Simulation summary

Ta3Nb2Ag [P4/mmm, tetragonal] was studied in HSE06, where its DOS within ~0.2 eV of E_F equals 0.788 states/eV per atom. SrAu5 [F-43m] was studied in LDA (remark: doubtful), where its DOS within ~0.2 eV of E_F equals 0.341 states/eV per atom. TaPt2 [Immm, orthorhombic] (+1.2% [100]/[010] shear strain) was studied in r2SCAN, where its DOS within ~0.2 eV of E_F equals 0.498 states/eV per atom, its average Fermi velocity equals 6.328 10⁵ m/s, its strain energy equals 1.094 meV/atom and its shear stress component equals 1.857 GPa. Zr3Ag [Pm-3n, cubic] was studied in TPSS, where its DOS within ~0.2 eV of E_F equals 1.325 states/eV per atom. RuNiIr [I4mm, tetragonal] was studied in LDA (VWN), where its DOS within ~0.2 eV of E_F equals 1.333 states/eV per atom and its average Fermi velocity equals 3.566 10⁵ m/s. Within mBEEF, Ru2Si [P-62m, hexagonal] (keeping the Pd2Si lattice) is found to have a DOS within ~0.2 eV of E_F of 0.724 states/eV per atom, a spin polarization P close to the Fermi level of -33.38 % and a maximum atom-resolved spin moment of 0.742 μ_B. Within HSE06, Co2HfSi2 [I4/mmm] (-1.5% biaxial strain in the (100) plane) is found to have a DOS within ~0.2 eV of E_F of 0.283 states/eV per atom, a strain energy of 7.217 meV/atom and a half-trace of the in-plane stress tensor (compression negative) of -6.264 GPa. Within r2SCAN, A15 Mo3Sn [Pm-3n, cubic] is found to have a DOS within ~0.2 eV of E_F of 0.566 states/eV per atom, a Voigt–Reuss–Hill shear modulus of 111.7 GPa, a Young's modulus E in the Hill approximation of 288.6 GPa, an elastic stiffness c11 of 422.6 GPa, an elastic stiffness c12 of 135.5 GPa and an elastic stiffness c44 of 94.40 GPa. Within r2SCAN+rVV10, La2Co2Al [Immm, orthorhombic] is found to have a DOS within ~0.2 eV of E_F of 0.751 states/eV per atom. Within rSCAN, Be5Zr [P6/mmm, hexagonal] is found to have a DOS within ~0.2 eV of E_F of 0.262 states/eV per atom. Within PBEsol, TaAlB [Cmcm, orthorhombic] is found to have a DOS within ~0.2 eV of E_F of 0.343 states/eV per atom, an orientationally averaged unscreened plasma frequency of 4.995 eV and a mean ρ_0 × λ over crystal directions of 12.17 10⁻¹⁶ Ω m². LaNiAl3 [I4mm, tetragonal] was studied in PBEsol, where its DOS within ~0.2 eV of E_F equals 0.583 states/eV per atom, its Voigt–Reuss–Hill shear modulus equals 50.23 GPa, its Young's modulus E in the Hill approximation equals 127.4 GPa, its elastic stiffness c11 equals 163.2 GPa, its elastic stiffness c12 equals 38.68 GPa and its elastic stiffness c13 equals 70.15 GPa. K2AuBr2Cl2 [Cmmm, orthorhombic] was studied in HSE06, where its DOS within ~0.2 eV of E_F equals 0.431 states/eV per atom. MnGa [Pm-3m, cubic] was studied in HSE06, where its DOS within ~0.2 eV of E_F equals 0.376 states/eV per atom, its spin polarization P close to the Fermi level equals -15.83 % and its maximum atom-resolved spin moment equals 4.268 μ_B. Within mTASK, ZrSi2-type hafnium digermanide (uniaxial [001] strain of +2%, laterally clamped) is found to have a DOS within ~0.2 eV of E_F of 0.230 states/eV per atom. Within PBEsol, CrRh [Pmma, orthorhombic] is found to have a DOS within ~0.2 eV of E_F of 0.994 states/eV per atom and an average Fermi velocity of 3.522 10⁵ m/s. Within r2SCAN-L, VAu [P4/nmm, tetragonal] (at 16 GPa) is found to have a DOS within ~0.2 eV of E_F of 0.732 states/eV per atom, an average Fermi velocity of 3.158 10⁵ m/s, a spin polarization P close to the Fermi level of 13.95 % and a maximum atom-resolved spin moment of 0.695 μ_B. Within LDA+SOC, titanium arsenide (TiAs) [P-6m2, hexagonal] is found to have a DOS within ~0.2 eV of E_F of 1.185 states/eV per atom, a maximum atom-resolved spin moment of 0.410 μ_B and a maximum absolute m_orb over all atomic sites of 0.013 μ_B. MgAl [Pm-3m] was studied in r2SCAN+SOC, where its DOS within ~0.2 eV of E_F equals 0.338 states/eV per atom. Within PBEsol, CGe5 [P3m1, trigonal] is found to have a DOS within ~0.2 eV of E_F of 0.102 states/eV per atom. NbNi2Si3 [P-4m2, tetragonal] (keeping the VNi2Si3 lattice) was studied in r2SCAN, where its DOS within ~0.2 eV of E_F equals 0.414 states/eV per atom. NbTiSi [I4/mmm, tetragonal] (keeping the HfTiSi lattice) was studied in HSE06, where its DOS within ~0.2 eV of E_F equals 0.529 states/eV per atom. Within rMS-RPBEl, Zr4AgZn [P4/mmm, tetragonal] is found to have a DOS within ~0.2 eV of E_F of 0.806 states/eV per atom. Within vdW-DF-cx, AuAgCu2 [P4/mmm, tetragonal] is found to have a DOS within ~0.2 eV of E_F of 0.264 states/eV per atom and an average Fermi velocity of 8.779 10⁵ m/s. Within BEEF-vdW, Ta4NiCo [I422, tetragonal] is found to have a DOS within ~0.2 eV of E_F of 0.961 states/eV per atom. Within HSEsol, indium(I) selenide (In2Se) [P-3m1, trigonal] (under biaxial strain of -1.5% in the (11-20) plane, other dimensions fixed) is found to have a DOS within ~0.2 eV of E_F of 0.280 states/eV per atom and an average Fermi velocity of 9.338 10⁵ m/s. Within r2SCAN+SOC, LaRu2SiAs [I4mm] (at 6 GPa) is found to have a DOS within ~0.2 eV of E_F of 0.410 states/eV per atom. Within HSE06, Cu2In [C2/c, monoclinic] (biaxially strained by +2.4% in the (010) plane) is found to have a DOS within ~0.2 eV of E_F of 0.248 states/eV per atom, a strain energy of 6.929 meV/atom and a half-trace of the in-plane stress tensor (compression negative) of 3.052 GPa. Within optB88-vdW, LuGeS [P4/nmm] is found to have a DOS within ~0.2 eV of E_F of 0.304 states/eV per atom. Within WC, Pt3Al [P-6m2, hexagonal] (keeping the Au3Al lattice) is found to have a DOS within ~0.2 eV of E_F of 0.582 states/eV per atom. Mg2RuIn [P63/mmc, hexagonal] was studied in rSCAN, where its DOS within ~0.2 eV of E_F equals 0.519 states/eV per atom. VCu [Cmmm, orthorhombic] (keeping the VIr lattice) was studied in r2SCAN, where its DOS within ~0.2 eV of E_F equals 1.322 states/eV per atom and its average Fermi velocity equals 1.815 10⁵ m/s.